Simulation summary

Au2HPS4 [P1], +3% biaxial strain in the (001) plane / DFT (PBEsol) / E<sub>strained</sub> − E<sub>unstrained</sub>: 1.889 meV atom⁻¹ / direction-averaged in-plane stress σ<sub>ip</sub> (positive for tension): 0.371 GPa
Zr<sub>4</sub>Ta [P-1, no. 2] / PET-OMat-S (machine-learned potential) / V/N: 22.1 Å³ per atom
Hg2SeTe [P3m1] / SG4 (remark: without LO-TO splitting) / highest optical phonon frequency at Γ: 167 cm^-1
KLaTi<sub>2</sub>O<sub>6</sub> [C2/m, no. 12] / SCAN (remark: doubtful) / average electron effective mass: 1.51 m0
Mg6ZnAl [Pm-3] / MS-PBEl (remark: doubtful) / electronic density of states near the Fermi level (within about 0.2 eV): 0.313 states/eV per atom
AlScInN<sub>3</sub> [P2/m, no. 10] / DFT (PBEsol) / aggregate shear-wave velocity V<sub>S</sub>: 4.746 km/s / θ<sub>D</sub>^el: 709.5 K
TiCo<sub>7</sub> [Fm-3m, no. 225], constrained to the TiRh<sub>7</sub> lattice / PBEsol+SOC (remark: doubtful) / net magnetization: 1.27 μ_B/atom
NaCrTiS<sub>4</sub> [Cm, no. 8] / DFT-LDA / net magnetization: 0.43 μ_B/atom